Within LAK on r2SCAN geometries, an O atom (bonded to 2 In and 1 Ga; 3.08 Å from the defect) at an O vacancy holding one H (charge -1; as H on metal; the missing O was bonded to 2 In, 1 Ga and 1 Zn; nearest metals In at 2.1 Å, Zn at 2.1 Å, Ga at 2.1 Å, In at 2.2 Å and Zn at 3.3 Å) in amorphous In-Ga-Zn oxide (In:Ga:Zn = 2:1:3) (remark: such values missed their lab check; a learned potential made the glass; metals trap two of the electrons, and in HSE06 such forms are almost never as stable as charge +1; includes a lasting rearrangement of the glass) is found to have a ¹⁷O quadrupole coupling constant (C_Q) of 5.17 MHz. Within r²SCAN, an O atom (bonded to 2 In and 2 Zn; to 2 In and 1 Zn without the defect; 2.79 Å from the defect) at interstitial H (charge -1; as H on metal; nearest metals Zn at 1.7 Å, In at 1.9 Å, Zn at 2.3 Å, In at 2.7 Å and In at 3.3 Å) in amorphous mixed oxide of indium, gallium and zinc in the atomic proportions 3:1:1 (remark: such values missed their lab check; a learned potential made the glass; usually not the lowest form at this charge; includes a lasting rearrangement of the glass) is found to have a ¹⁷O quadrupole coupling constant (C_Q) of 2.84 MHz and a quadrupolar asymmetry of 0.46. An O atom (bonded to 3 In and 1 Zn at 1.99 to 2.52 Å) in a-In-Zn-O (cation ratio In:Zn = 1:1) (quenched structure 2, no defects) was studied in LAK on r2SCAN geometries (remark: such values missed their lab check; a learned potential made the glass), where its ¹⁷O quadrupole coupling constant (C_Q) equals -2.75 MHz. Within LAK on r2SCAN geometries, an O atom (bonded to 2 In and 1 Ga at 1.85 to 2.12 Å) in amorphous InGaZnO₄ with a low mass density of 4.75 g cm⁻³ (quenched structure 3, no defects) (remark: such values missed their lab check; a learned potential made the glass) is found to have a ¹⁷O quadrupole coupling constant (C_Q) of 4.44 MHz. An O atom (bonded to 3 In and 1 Ga; 2.97 Å from the defect) at interstitial H (charge -1; as a hydroxyl; nearest metals Zn at 2.5 Å, Ga at 2.5 Å, In at 2.7 Å, In at 2.8 Å and Ga at 3.0 Å) in amorphous mixed oxide of indium, gallium and zinc in the atomic proportions 3:2:1 was studied in LAK on r2SCAN geometries (remark: such values missed their lab check; a learned potential made the glass; metals trap two of the electrons, and in HSE06 such forms are almost never as stable as charge +1; the sign means little, as η is near 1), where its ¹⁷O quadrupole coupling constant (C_Q) equals -1.96 MHz. An O atom (bonded to 3 In and 1 Ga; 2.87 Å from the defect) at an O vacancy holding two H (charge 0; as two H on metals; the missing O was bonded to 4 In; nearest metals In at 1.9 Å, In at 2.4 Å, In at 2.6 Å, In at 3.5 Å and In at 3.6 Å) in amorphous mixed oxide of indium, gallium and zinc in the atomic proportions 2:1:1 was studied in LAK on r2SCAN geometries (remark: such values missed their lab check; a learned potential made the glass; includes a lasting rearrangement of the glass), where its ¹⁷O quadrupole coupling constant (C_Q) equals 3.63 MHz. Within HSE06 on r2SCAN geometries, an O atom (bonded to 1 In, 2 Ga and 1 Zn at 1.88 to 2.55 Å) in amorphous mixed oxide of indium, gallium and zinc in the atomic proportions 2:2:1 (quenched structure 7, no defects) (remark: such values missed their lab check; a learned potential made the glass) is found to have a ¹⁷O quadrupole coupling constant (C_Q) of 3.12 MHz. Within r²SCAN, an O atom (bonded to 4 Zn; 3.96 Å from the defect) at interstitial H (charge +1; as a hydroxyl; nearest metals Zn at 2.4 Å, Zn at 2.6 Å, Zn at 2.6 Å, Zn at 2.6 Å and Zn at 2.7 Å) in a-Ga-Zn-O (cation ratio Ga:Zn = 1:5) (remark: such values missed their lab check; a learned potential made the glass) is found to have a ¹⁷O quadrupole coupling constant (C_Q) of 1.56 MHz and a quadrupolar asymmetry of 0.18. Within HSE06 on r2SCAN geometries, an O atom (bonded to 1 In, 1 Ga and 2 Zn; 3.92 Å from the defect) at an O vacancy (charge +2; the missing O was bonded to 1 Ga and 2 Zn; nearest metals Zn at 2.0 Å, Ga at 2.1 Å, Zn at 2.3 Å, In at 3.5 Å and Ga at 3.6 Å) in amorphous mixed oxide of indium, gallium and zinc in the atomic proportions 4:2:3 (remark: such values missed their lab check; a learned potential made the glass) is found to have a ¹⁷O quadrupole coupling constant (C_Q) of -2.76 MHz. An O atom (bonded to 2 In and 2 Ga at 1.91 to 2.39 Å) in amorphous In-Ga-Zn oxide (In:Ga:Zn = 4:1:1) (defect-free, quenched sample 1) was studied in r2SCAN with semicore states (remark: such values missed their lab check; a learned potential made the glass), where its ¹⁷O quadrupole coupling constant (C_Q) equals 4.50 MHz. An O atom (bonded to 3 In; 3.77 Å from the defect) at interstitial H (charge -1; as H on metal; nearest metals In at 1.8 Å, In at 2.3 Å, In at 2.5 Å, In at 2.5 Å and In at 3.2 Å) in glassy In₂O₃ was studied in HSE06 on r2SCAN geometries (remark: such values missed their lab check; a learned potential made the glass; usually not the lowest form at this charge), where its ¹⁷O quadrupole coupling constant (C_Q) equals 5.65 MHz. Within LAK on r2SCAN geometries, an O atom (bonded to 2 Ga and 1 Zn; to 3 Ga and 1 Zn without the defect; 2.08 Å from the defect) at an O vacancy (charge 0; the missing O was bonded to 2 Ga and 1 Zn; nearest metals Ga at 1.3 Å, Ga at 1.7 Å, Zn at 2.3 Å, Ga at 3.1 Å and Zn at 3.1 Å) in amorphous mixed oxide of indium, gallium and zinc in the atomic proportions 1:3:6 (remark: such values missed their lab check; a learned potential made the glass; the sign means little, as η is near 1) is found to have a ¹⁷O quadrupole coupling constant (C_Q) of 2.67 MHz. An O atom (bonded to 4 Zn; 2.37 Å from the defect) at an O vacancy holding one H (charge -1; as H on metal; the missing O was bonded to 1 In, 1 Ga and 2 Zn; nearest metals Zn at 1.4 Å, Ga at 1.6 Å, Zn at 2.3 Å, In at 2.4 Å and Ga at 3.4 Å) in amorphous mixed oxide of indium, gallium and zinc in the atomic proportions 1:3:2 was studied in HSE06 on r2SCAN geometries (remark: such values missed their lab check; a learned potential made the glass; it may ionize in a larger cell; metals trap two of the electrons, and in HSE06 such forms are almost never as stable as charge +1; the sign means little, as η is near 1), where its ¹⁷O quadrupole coupling constant (C_Q) equals 2.97 MHz. Within LAK on r2SCAN geometries, an O atom (bonded to 3 In and 1 Zn; 3.38 Å from the defect) at interstitial H (charge -1; as a hydroxyl; nearest metals Ga at 2.3 Å, Zn at 2.4 Å, Zn at 2.5 Å, Ga at 2.6 Å and In at 2.8 Å) in amorphous mixed oxide of indium, gallium and zinc in the atomic proportions 1:1:2 (remark: such values missed their lab check; a learned potential made the glass; metals trap two of the electrons, and in HSE06 such forms are almost never as stable as charge +1; includes a lasting rearrangement of the glass) is found to have a ¹⁷O quadrupole coupling constant (C_Q) of -1.46 MHz. Within LAK on r2SCAN geometries, an O atom (bonded to 2 In and 2 Ga; 3.15 Å from the defect) at interstitial H (charge -1; as a hydroxyl; nearest metals Ga at 2.3 Å, Ga at 2.5 Å, In at 2.7 Å, Ga at 2.9 Å and In at 3.1 Å) in a-In-Ga-O (cation ratio In:Ga = 1:2) (remark: such values missed their lab check; a learned potential made the glass; metals trap two of the electrons, and in HSE06 such forms are almost never as stable as charge +1) is found to have a ¹⁷O quadrupole coupling constant (C_Q) of 1.55 MHz. An O atom (bonded to 2 In and 1 Zn; 2.70 Å from the defect) at an O vacancy holding one H (charge +1; as H on metal; the missing O was bonded to 1 In, 1 Ga and 1 Zn; nearest metals Ga at 1.8 Å, Zn at 2.0 Å, In at 2.5 Å, Zn at 3.3 Å and In at 3.8 Å) in amorphous mixed oxide of indium, gallium and zinc in the atomic proportions 5:1:6 was studied in LAK on r2SCAN geometries (remark: such values missed their lab check; a learned potential made the glass), where its ¹⁷O quadrupole coupling constant (C_Q) equals 5.05 MHz. Within r²SCAN, an O atom (of a hydroxyl; neighbours Ga at 1.91 Å (which has 5 O), In at 2.16 Å (6 O); H at 0.979 Å; 0.98 Å from the defect) at interstitial H (charge +1; as a hydroxyl; nearest metals Ga at 2.4 Å, Ga at 2.7 Å, In at 2.7 Å, Zn at 2.8 Å and Ga at 2.9 Å) in amorphous mixed oxide of indium, gallium and zinc in the atomic proportions 2:3:1 (remark: such values missed their lab check; a learned potential made the glass; the sign means little, as η is near 1) is found to have a ¹⁷O quadrupole coupling constant (C_Q) of -5.77 MHz and a quadrupolar asymmetry of 0.88. An O atom (of a hydroxyl; neighbours Ga at 1.89 Å (which has 4 O), In at 2.16 Å (6 O); H at 1.010 Å; 1.01 Å from the defect) at interstitial H (charge -1; as a hydroxyl; nearest metals Ga at 2.4 Å, Ga at 2.5 Å, In at 2.6 Å, Zn at 3.0 Å and In at 3.1 Å) in amorphous mixed oxide of indium, gallium and zinc in the atomic proportions 5:1:3 was studied in LAK on r2SCAN geometries (remark: such values missed their lab check; a learned potential made the glass; it may ionize in a larger cell; metals trap two of the electrons, and in HSE06 such forms are almost never as stable as charge +1; includes a lasting rearrangement of the glass; the sign means little, as η is near 1), where its ¹⁷O quadrupole coupling constant (C_Q) equals 4.95 MHz and its quadrupolar asymmetry equals 0.95. An O atom (bonded to 3 In and 1 Zn at 1.98 to 2.24 Å) in amorphous mixed oxide of indium, gallium and zinc in the atomic proportions 3:1:2 (quenched structure 2, no defects) was studied in r2SCAN with semicore states (remark: such values missed their lab check; a learned potential made the glass), where its ¹⁷O quadrupole coupling constant (C_Q) equals 2.31 MHz. Within r2SCAN with semicore states, an O atom (bonded to 3 In at 2.04 to 2.21 Å) in a-In-Ga-O (cation ratio In:Ga = 3:1) (quenched structure 1, no defects) (remark: such values missed their lab check; a learned potential made the glass) is found to have a ¹⁷O quadrupole coupling constant (C_Q) of -1.81 MHz. Within LAK on r2SCAN geometries, an O atom (bonded to 2 Ga and 2 Zn; 3.80 Å from the defect) at an O vacancy (charge 0; the missing O was bonded to 2 Ga and 2 Zn; nearest metals Ga at 1.4 Å, Ga at 1.6 Å, Zn at 2.1 Å, Zn at 2.6 Å and Ga at 3.4 Å) in a-Ga-Zn-O (cation ratio Ga:Zn = 2:1) (remark: such values missed their lab check; a learned potential made the glass; the sign means little, as η is near 1) is found to have a ¹⁷O quadrupole coupling constant (C_Q) of 2.13 MHz. An O atom (bonded to 2 Ga and 1 Zn at 1.85 to 2.04 Å) in amorphous In-Ga-Zn oxide (In:Ga:Zn = 1:4:1) (defect-free, quenched sample 1) was studied in r2SCAN with semicore states (remark: such values missed their lab check; a learned potential made the glass), where its ¹⁷O quadrupole coupling constant (C_Q) equals 4.95 MHz. Within HSE06 on r2SCAN geometries, an O atom (bonded to 2 In and 1 Zn; 3.93 Å from the defect) at interstitial H (charge -1; as H on metal; nearest metals Zn at 1.5 Å, Zn at 1.9 Å, Zn at 2.3 Å, In at 2.7 Å and Zn at 3.3 Å) in amorphous mixed oxide of indium, gallium and zinc in the atomic proportions 2:1:2 (remark: such values missed their lab check; a learned potential made the glass; usually not the lowest form at this charge; includes a lasting rearrangement of the glass; the sign means little, as η is near 1) is found to have a ¹⁷O quadrupole coupling constant (C_Q) of 4.78 MHz. An O atom (bonded to 4 Ga; 2.58 Å from the defect) at interstitial H (charge -1; as H on metal; nearest metals Ga at 1.5 Å, Ga at 1.9 Å, Ga at 2.9 Å, Ga at 3.2 Å and Ga at 3.3 Å) in glassy Ga₂O₃ was studied in r²SCAN (remark: such values missed their lab check; a learned potential made the glass; usually not the lowest form at this charge), where its ¹⁷O quadrupole coupling constant (C_Q) equals -2.30 MHz and its quadrupolar asymmetry equals 0.57. An O atom (bonded to 1 Ga and 2 Zn; 2.65 Å from the defect) at interstitial H (charge -1; as H on metal; nearest metals Zn at 1.7 Å, Zn at 1.7 Å, Zn at 2.6 Å, Ga at 2.6 Å and Zn at 3.4 Å) in amorphous Ga-Zn oxide (Ga:Zn = 1:2) was studied in HSE06 on r2SCAN geometries (remark: such values missed their lab check; a learned potential made the glass; usually not the lowest form at this charge), where its ¹⁷O quadrupole coupling constant (C_Q) equals 5.32 MHz. Within r²SCAN, an O atom (neighbours Ga at 1.81 Å (which has 4 O), In at 2.06 Å (6 O), In at 2.30 Å (6 O); 2.9 Å from the defect) at an O vacancy (charge 0; the missing O was bonded to 1 In and 2 Ga; nearest metals Ga at 1.6 Å, In at 2.2 Å, Ga at 3.1 Å, Ga at 3.7 Å and In at 3.8 Å) in a-In-Ga-O (cation ratio In:Ga = 1:1) (remark: such values missed their lab check; a learned potential made the glass) is found to have a ¹⁷O quadrupole coupling constant (C_Q) of 5.74 MHz and a quadrupolar asymmetry of 0.60. An O atom (bonded to 3 In and 1 Ga; to 2 In and 1 Ga without the defect; 3.93 Å from the defect) at interstitial H (charge +1; as a hydroxyl; nearest metals In at 2.5 Å, In at 2.6 Å, In at 2.8 Å, In at 2.9 Å and In at 2.9 Å) in amorphous In-Ga-Zn oxide (In:Ga:Zn = 10:1:1) was studied in r²SCAN (remark: such values missed their lab check; a learned potential made the glass; the structure isn't a minimum in HSE06; includes a lasting rearrangement of the glass), where its ¹⁷O quadrupole coupling constant (C_Q) equals 2.67 MHz and its quadrupolar asymmetry equals 0.59.